low-density amorphous structure of InGaZnO4 at 5.24 grams per cubic centimetre, Ga atom (bonded to 4 O; 3.34 Å from the defect) at interstitial H (charge +1; as a hydroxyl; nearest metals In at 2.6 Å, Zn at 2.7 Å, Zn at 2.7 Å, Zn at 2.7 Å and Ga at 3.3 Å)
functional: LAK on r2SCAN geometries
remark: such values missed their lab check; a learned potential made the glass
gallium-71 quadrupolar coupling C_Q: 13.8 MHz

silicon-I, Au-H pair (Au_Si–H_i), charge -1, spin 1/2, about C1 symmetry, nucleus: Si with 4 Si at 2.36 to 2.37 Å, 3.81 Å from the atom with the most spin
functional: DD-PBE0 on HSE06 geometries
spin density integrated over the atom's Voronoi cell: 0.034 electrons

amorphous In-Ga oxide (In:Ga = 3:1), O atom (bonded to 1 In and 2 Ga; 2.94 Å from the defect) at interstitial H (charge -1; as a hydroxyl; nearest metals Ga at 2.4 Å, Ga at 2.5 Å, In at 2.7 Å, Ga at 2.8 Å and In at 3.0 Å)
functional: r²SCAN
remark: not checked against measurements; a learned potential made the glass; it may ionize in a larger cell; metals trap two of the electrons, and in HSE06 such forms are almost never as stable as charge +1; includes a lasting rearrangement of the glass; without the cell's charged background, about 0.2 eV higher per unit of positive charge; with the core hole its sign may differ
O 1s BE shift (initial state only) vs. mean O BE of the defect-free film: 0.01 eV
O 1s BE shift (initial state only, same atom, defective minus pristine): -0.06 eV

splitting of chemisorbed CH3NH into adsorbed CH3N and a hydrogen adatom on Si-terminated CoSi2(111)
functional: rev-vdW-DF2
length of the breaking N-H bond in the transition state: 1.60 Å
magnitude of the imaginary frequency at the transition state in the rigid-slab approximation: 954 cm⁻¹
total net Bader charge of the adsorbed species in the TS geometry: -1.18 e
ZPE correction to Ea,fwd: -0.22 eV

zinc blende Al0.75Sc0.25N with Lu on 2.08% of the cation sites, stress-free, one quasi-random Al35Sc12LuN48 cell
functional: r2SCAN+rVV10
ECN(Al): 4.0
mean bond length at Al sites: 1.909 Å
ECN(Sc): 4.0
mean bond length at Sc sites: 2.066 Å
ECN(Lu): 4.0
mean bond length at Lu sites: 2.128 Å

rutile TiO2 with 2 Ga for Ti and 1 O vacancy in 8 formula units, lowest arrangement found, (110) film clamped to the lattice of SnO2, space group P1, the ideal rutile cell's axes a ≤ b, single domain at 0 K and fixed strain
functional: r2SCAN+rVV10 with PBEsol's Born charges and ε∞
remark: this method missed its lab check; for one orientation of the dopants; the cell is polar, so this may be a frozen ferroelectric's response; undoped rutile TiO2 comes out much too soft
average static permittivity ⟨εs⟩: 37.8
total (electronic + ionic) out-of-plane dielectric constant: 33.7
a-axis static dielectric constant: 33.9
static dielectric tensor component εbb: 37.5
static relative permittivity along the c axis: 41.8

gas-phase dissociation TiCl3(OSiMe3)⁺ → TiCl3 + OSiMe3⁺ (rearranged)
functional: ωB97M-V//ωB97X-D3(BJ)
remark: not checked against measurements
dissociation energy D_0: 0.88 eV

silicon–hydrogen bond hydrolysis in Si(OH)F2-H by liquid water, 3 further explicit waters, in pure water, associative path
functional: ωB97M-V/C-PCM//B3LYP-D4
remark: this method missed its lab check
free energy of the pre-reaction complex with respect to the isolated reactants at 25 °C: 17.1 kJ/mol
relative Gibbs energy of TS1 (Si-O formation, 25 °C, separated reactants taken as zero): 22.2 kJ/mol
ΔG(separated reactants → intermediate adduct) at 25 °C: 23.3 kJ/mol
G_rel of TS2 (Si-H scission, 3 H transfers, T = 25 °C, isolated reactants as zero): 84.6 kJ/mol
ΔG(separated reactants → product complex) at 25 °C: -81.3 kJ/mol

monoclinic hafnia in #14, Ti substituting for Hf, net spin 1 μB at charge -1 and 2 μB at charge -2
functional: HISS + one-dimensional multiphonon theory with HSE06 coupling
remark: such values missed their lab check badly, and real capture can be far faster
direct NMP electron capture cross section, 300 K, charge state -1: 7.2e-17 cm²

reaction Mo(CH3)F4* + H* → MoF4* + CH4* on the Mo(110) surface
functional: RPBE//rev-vdW-DF2
remark: only an estimate, as no saddle converged
barrier height from the separately adsorbed reactants: 1.33 eV

gas-phase reaction AlEt → Al + Et
functional: r2SCAN-D4//PBE0-D3(BJ)
remark: not checked against measurements
BDE at 298 K: 246.3 kJ/mol

oxidative addition reaction Rh(Me-amd)(CO)(g) + SiH4(g) → RhH(Me-amd)(SiH3)(CO)(g), Me-amd: N,N'-dimethylacetamidinate
functional: ωB97X-D3(BJ)
remark: the bond is only partly broken in the product
distance in the product between the formerly bonded Si and H atoms: 1.93 Å
Si–H Mayer bond order in the product (broken bond): 0.29
r(Rh–Si) for the bond formed in the product: 2.29 Å
Rh–Si Mayer bond order in the product (new bond): 0.92
r(Rh–H) for the bond formed in the product: 1.58 Å
Rh–H Mayer bond order in the product (new bond): 0.68

amorphous Al2O3/amorphous InGaZnO4 heterostructure, O atom (bonded to 3 Al at 1.79 to 1.81 Å; 2.8 Å from the defect's centre; 1.5 Å into the amorphous Al2O3 from the interface) at an O vacancy with added N (charge -1; 0.1 Å into the amorphous InGaZnO4 from the interface) in a stack
functional: HSE06 ΔSCF
remark: atoms' shifts narrowly missed their lab check; one small model of the interface; includes a wider rearrangement of the stack
O 1s core-level shift relative to the same atom in the defect-free structure: -0.47 eV

cyclo-[CH(SiI3)CHCHCHCH] on Si-terminated NiSi2(111)
functional: optB88-vdW//rev-vdW-DF2
remark: the same calculation in rev-vdW-DF2 missed its lab check on binding energies
ΔG of adsorption at 200 °C and a pressure of 10 Pa, harmonic adsorbate model: -0.20 eV
ΔG of adsorption at 300 °C and a pressure of 10 Pa, harmonic adsorbate model: 0.12 eV
ΔG of adsorption at 400 °C and a pressure of 10 Pa, harmonic adsorbate model: 0.45 eV

polar orthorhombic (Pca21) ZrO2 with Sn on 6.25% of the cation sites, stress-free, one quasi-random Zr30Sn2O64 cell, uniform polarization reversal through the tetragonal structure
functional: r²SCAN
remark: the same calculation in r2SCAN+rVV10 missed its lab check; real films switch at far lower fields
Ec,int from the path's maximum slope, forward direction: 10.0 MV/cm
intrinsic coercive field from the maximum slope of the switching path, backward: 10.5 MV/cm

AlPdY in #62, r2SCAN structure, axes b < a < c
functional: LAK
⟨vF⟩: 5.04 ×10⁵ m/s

clean Pt(111), one impact of a neutral 14.3 eV Xe atom, incident at 45° from the normal, on a line that passes 1.61 Å from Pt at the top and 1.20 Å from Pt at the top, slab at 0 K, depths below the host's highest atom, negative above it
functional: r2SCAN molecular dynamics
remark: one trajectory, not a mean
kinetic energy of the target slab 1.3 fs into the simulation: 0.00 eV
kinetic energy of the target slab 16.5 fs into the simulation: 0.00 eV
kinetic energy of the target slab 30.6 fs into the simulation: 0.00 eV
kinetic energy of the target slab 44.7 fs into the simulation: 0.00 eV
kinetic energy of the target slab 59 fs into the simulation: 0.01 eV
kinetic energy of the target slab 73.9 fs into the simulation: 0.19 eV

B19 RhMo, r2SCAN structure, axes b < a < c
functional: LAK + Boltzmann transport with a constant mean free path
remark: not checked against measurements; the lattice has imaginary phonons at 295 K in one or more functionals
transverse Lorentz-force magnetoresistance Δρ/ρ (mean over three axes, B × MFP = 100 T nm): 0.87 %
transverse Lorentz-force magnetoresistance Δρ/ρ (mean over three axes, B × MFP = 1000 T nm): 20 %
ordinary (orbital) longitudinal magnetoresistance averaged over three axes at a field–mean-free-path product of 100 T nm: 0.29 %
ordinary (orbital) longitudinal magnetoresistance averaged over three axes at a field–mean-free-path product of 1000 T nm: 5.4 %

clean Ru(0001), reaction Ru(C6H6)(chd) → C12H13Ru* + H* (by C-H scission; Ru(C6H6)(chd) = (benzene)(1,3-cyclohexadiene)ruthenium) at a full inhibitor layer of acetylacetone (enol) (bound by Hacac → C5H7O2* + ½ H2; 2.5 per nm²), 1.57 nm² cell, gas at 10 Pa
functional: transition-state theory on optB88-vdW//r2SCAN+rVV10
remark: not checked against measurements; an unconfirmed saddle; the inhibitors move aside, over an unknown barrier; with estimated vibrations
activation energy of the reaction from the adsorbed state, from the local Arrhenius slope at 250 °C: 0.90 eV
log10 k_fwd (k_fwd in s⁻¹, adsorbed reactant) at 250 °C: 4.2
log10(k_−1/s⁻¹) for the reverse step at 250 °C: 11.3
log10 γ (γ = reaction probability per collision) at 250 °C: -5.0

alpha-quartz silica in #154, Hf-O pair (Hf_Si–O_i), charge -1, spin 1/2, about C1 symmetry, nucleus: O with 1 Si at 1.79 Å, 1 Hf at 2.04 Å and 1 O at 2.05 Å, part of the defect and with the most spin
functional: HSE06
a_iso(¹⁷O): -29.2 MHz
¹⁷O anisotropic hfi parameter (A∥ − a)/2: -95.3 MHz
quadrupolar coupling constant χ of oxygen-17: -8.43 MHz
EFG asymmetry parameter η: 0.49
spin density integrated over the atom's Voronoi cell: 0.574 electrons
PAW-sphere s spin population of the atom: 0.008 electrons

dissociation of adsorbed Al(CH3CH(CH2)CH3)3Cl into adsorbed Al(CH3CH(CH2)CH3)3 and Cl on Al-terminated RuAl(100)
functional: rev-vdW-DF2
remark: this method puts whole depositions too far uphill
reaction energy with each species adsorbed separately: 0.05 eV

bare W(110), reaction [C4H11O3Si]H* + HfCl4 → [C4H11O3Si]HfCl3* + HCl at a full inhibitor layer of butyltrihydroxysilane (bound by Si(nBu)(OH)3 → SiC4H11O3* + ½ H2; 5.4 per nm²), 1.48 nm² cell, gas at 10 Pa
functional: transition-state theory on rev-vdW-DF2//r2SCAN+rVV10
remark: not checked against measurements; a product has no bond to the surface, and might desorb; from a constrained structure, not a true saddle; the separated products may be too high; with estimated vibrations
log10 of the net rate per site in s⁻¹ at 150 °C, ignoring competing reactions: -19.9
log10 of the net rate per site in s⁻¹ at 250 °C, ignoring competing reactions: -16.4
log10 of the net rate per site in s⁻¹ at 350 °C, ignoring competing reactions: -13.9

reaction Ir(C2H4)2Cp(g) + 49/4 O2(g) → Ir(s) + 9 CO2(g) + 13/2 H2O(g)
functional: RPBE//rev-vdW-DF2
remark: this method missed its lab check, putting depositions too far uphill
E_elec(products) − E_elec(reactants): -51.36 eV
reaction free energy ΔG(T = 200 °C, pi = 1 bar for each gas): -52.22 eV
reaction free energy ΔG(T = 300 °C, pi = 1 bar for each gas): -52.48 eV
reaction free energy ΔG(T = 400 °C, pi = 1 bar for each gas): -52.74 eV

reaction SiFClBrI(g) + e⁻ → SiFClI⁻(g) + Br(g)
functional: ωB97M-V//ωB97X-D3(BJ)
remark: not checked against measurements
0 K thermochemical limit for the reaction: 0.80 eV